DFT results

## amorphous InGaZnO4, Zn atom (bonded to 5 O at 1.96 to 2.38 Å), defect-free, quenched sample 6
r2SCAN with semicore states results
remark: such values missed their lab check; a learned potential made the glass
C_Q (e²qQ/h) of ⁶⁷Zn: -19.3 MHz